formula	symmetry	system	method	result
Ca2SnTe3	Immm	-	PET-OMAD-S (machine-learned potential)	VRH shear modulus G 24.57 GPa; VRH-averaged elastic modulus E 60.95 GPa; ν (Hill average) 0.241; polycrystalline longitudinal sound velocity 3.743 km/s; speed of sound (shear waves, polycrystal) 2.188 km/s; θD^el 229.0 K
K2CaH3F	Immm	+0.5% (001) biaxial strain	PBEsol+D4	cell volume per atom 18.8 Å³/atom